Computed values

[HSE] Ca2IrB in R3m, neutral V_Ir, 28-atom cell, from the pure elements (remark: doubtful: it includes the strain energy of another functional's geometry): formation energy = 2.24 eV
[HISS] Sc4CNSe2 in P2/m, neutral V_C, 32-atom cell: density of states within about 0.4 eV of the Fermi level = 0.273 states/eV per atom
[GGA-PBEsol] thortveitite-type Er2Si2O7(110) slab, 5.3 Å film: ionization energy = 6.06 eV
[SevenNet-l3i5 (machine-learned potential)] MgCd2ZnSe4 in P3m1: bulk modulus = 47 GPa
[BLYP] La3RuIn(10-10) slab in P6_3/mmc, 19.5 Å film: density of states within about 0.2 eV of the Fermi level = 0.807 states/eV per atom
[GGA-PBEsol] SrMoF6(110) slab in I4/m, 8.7 Å film: work function = 4.88 eV
[DFT-LDA] Ga2SSe2(010) slab in Cm, 9.4 Å film (remark: doubtful: it includes the strain energy of another functional's geometry): surface energy = 0.55 J/m2
[MS0] CaInB2O6 in R-3, Ga_In, 1 in 4 (remark: doubtful: it includes the strain energy of another functional's geometry): substitution energy = -0.12 eV
[r²SCAN] CoAl3 in P-3m1, neutral V_Al (12-fold site), 36-atom cell, Al-rich: formation energy = 0.78 eV
[GGA-PBEsol] Ba10Bi4O3 in I4/mmm, Si substituting for Bi (9-fold site), 1 in 8: substitution energy = 1.46 eV
[r²SCAN] Sn2Si5C2Ge5 in P1, neutral Ge_Si (site 3 of 5), 28-atom cell: density of states within about 0.4 eV of the Fermi level = 0.102 states/eV per atom
[HSE] CaAu2GaAl in P4/nmm, neutral V_Au (4-fold site), 30-atom cell, from the pure elements (remark: doubtful: it includes the strain energy of another functional's geometry): formation energy = 1.09 eV
[r²SCAN] LiBa3Nb2O9 in P-3m1, neutral Li_Nb, 30-atom cell, from the pure elements: formation energy = 13.38 eV
[DFT-LDA] KClF2(11-20) slab in R-3m, 13.0 Å film: electron affinity = 3.38 eV
[GGA-PBEsol] Ti6MnP2 in P-62m: calculated band gap = 0.00 eV
[r2SCAN+rVV10] FeW3 in Fm-3m: density of states within about 0.2 eV of the Fermi level = 0.524 states/eV per atom, mean Fermi velocity = 3.406 10⁵ m/s, spin polarisation near the Fermi level = 18.97 %, largest spin moment on one atom = 2.438 μB